{"compound": "CuC₄N₂H₄Cl₂", "space_group": "C2/m", "system": "free-standing 2D crystal, 2L", "method": "HSE06+D3", "cleavage energy Ecl [J/m^2]": 0.3}
{"compound": "HfW₂O₈", "space_group": "P-3m1", "system": "free-standing 2D crystal, 3L", "method": "HSE06+D3", "cleavage energy Ecl [J/m^2]": 0.4}
{"compound": "Sn₂S₃Se", "space_group": "P-1", "system": "free-standing 2D crystal, 2L", "method": "SevenNet-0+D3(BJ) (machine-learned potential)", "cleavage energy Ecl [J/m^2]": 0.3}
{"compound": "Mo₃VSe₇Te", "space_group": "Cm", "system": "free-standing 2D crystal, 1 layer thick", "method": "r2SCAN+D3(BJ)", "cleavage energy Ecl [J/m^2]": 0.5}
{"compound": "WMoSe2Te2", "space_group": "C2/m", "system": "sheet, 1 layer", "method": "SevenNet-l3i5+D3(BJ) (machine-learned potential)", "cleavage energy Ecl [J/m^2]": 0.6}
{"compound": "In3GaTe2Se2", "space_group": "Pm", "system": "sheet, 1 layer", "method": "r2SCAN+D3(BJ)", "cleavage energy Ecl [J/m^2]": 0.2}
{"compound": "AlOCl", "space_group": "Pca2₁", "system": "free-standing 2D crystal, 1 layer thick", "method": "MACE-MPA-0+D3(BJ) (machine-learned potential)", "cleavage energy Ecl [J/m^2]": 0.0}
{"compound": "VPO₅", "space_group": "P4/nmm", "system": "free-standing 2D crystal, 1 layer thick", "method": "rVV10", "cleavage energy Ecl [J/m^2]": 0.4}